Simulation summary

WAsBr in P-6m2, at 3 GPa by DFT (LDA) => average DOS within approximately ±0.2 eV of the Fermi level 0.728 states/eV per atom
B2 AlCo in Pm-3m, #221 by optB88-vdW (remark: doubtful: the average over energy may be far from the value at the Fermi level itself, and can even change the other way) => average DOS within approximately ±0.2 eV of the Fermi level 0.533 states/eV per atom
bismuth titanium oxide (BiTiO3) in Pm-3m, #221 by PBEsol+U => average DOS within approximately ±0.2 eV of the Fermi level 0.446 states/eV per atom
Ag-Cu-Al compound Ag3Cu3Al2 in R-3m, #166 by DFT-PBE => average DOS within approximately ±0.2 eV of the Fermi level 0.271 states/eV per atom
GeSi in P63/mmc, #194 by GFN1-xTB (tight binding) => average DOS within approximately ±0.2 eV of the Fermi level 0.495 states/eV per atom, mean magnitude of the group velocity on the Fermi surface 6.305 10⁵ m/s, ΔE (vs. R3 phase) 368.4 meV atom⁻¹
IrO2 in P42/mnm by DFT (LDA) => average DOS within approximately ±0.2 eV of the Fermi level 0.497 states/eV per atom
silver arsenide (AgAs2) in Pnnm, #58 by LDA (VWN) => average DOS within approximately ±0.2 eV of the Fermi level 0.265 states/eV per atom
barium iron tantalate in P4/mmm, #123, [001], [110] shear strain component = +4.5% by LAK => average DOS within approximately ±0.2 eV of the Fermi level 0.089 states/eV per atom, spin polarization near the Fermi level -42.61 %, highest spin magnetic moment among all atomic sites 4.099 μ_B
Sc2ZnPb in P4/mmm, +4.5% uniaxial strain along [100] by DFT-PBE => average DOS within approximately ±0.2 eV of the Fermi level 0.693 states/eV per atom, mean magnitude of the group velocity on the Fermi surface 2.991 10⁵ m/s
titanium molybdenum selenide (TiMoSe4) in P-6m2, #187 by GFN1-xTB (tight binding) (remark: doubtful: it relaxed to a cell whose proportions differ from the given one's by over 8%) => average DOS within approximately ±0.2 eV of the Fermi level 0.354 states/eV per atom
Ag-In compound AgIn in C2/m, #12, (001) biaxial strain, ε = +1.5% by DFT (LDA) => average DOS within approximately ±0.2 eV of the Fermi level 0.319 states/eV per atom, mean magnitude of the group velocity on the Fermi surface 11.99 10⁵ m/s, direction-averaged in-plane stress σ_ip (positive for tension) 1.341 GPa
CSi3Sn4 in P3m1, #156 by DFT-r2SCAN => average DOS within approximately ±0.2 eV of the Fermi level 0.268 states/eV per atom
tantalum tungsten nitride (TaWN2) in P-6m2, #187, (10-10) biaxial strain, ε = -2.25% by DFT-r2SCAN => average DOS within approximately ±0.2 eV of the Fermi level 0.399 states/eV per atom, mean magnitude of the group velocity on the Fermi surface 5.588 10⁵ m/s
Li-Co-Ga compound LiCoGa2 in Fm-3m, #225 by DFT-PBEsol => average DOS within approximately ±0.2 eV of the Fermi level 0.531 states/eV per atom, mean magnitude of the group velocity on the Fermi surface 5.640 10⁵ m/s, shear modulus (VRH average) 59.07 GPa, VRH-averaged elastic modulus E 152.2 GPa, c11 154.8 GPa, c12 102.1 GPa
praseodymium iron gallium phosphide (PrFe2GaP) in I4mm, #107 by LAK (remark: doubtful) => average DOS within approximately ±0.2 eV of the Fermi level 0.632 states/eV per atom
platinum dibismuthide in P31m, #157, (0001) biaxial strain, ε = -4.5% by DFT (LDA) (remark: doubtful) => average DOS within approximately ±0.2 eV of the Fermi level 0.330 states/eV per atom, energy relative to the unstrained structure 40.78 meV atom⁻¹